Within DFT (r2SCAN), Ba2IrAuZn6 [#225] is found to have an atomic volume of 24 Å³ per atom. Within DFT (r2SCAN), Fe5Ni4Cu [#2] is found to have a bulk resistivity times mean free path along the axis where the product is largest of 11.7 ×10⁻¹⁶ Ω m² and a spin polarisation of the current of 86 %. Within DFT (r2SCAN), Fe2Ir [#63] is found to have a position of the reflectivity dip of 480 nm and a reflectivity at the dip of 50 %. Within DFT (r2SCAN), DyPd2Ga [#62] is found to have a n(Ga 4p) per atom summed over filled states of 2.3 and an occupied Ga 4p band centre relative to E_F of -2.94 eV.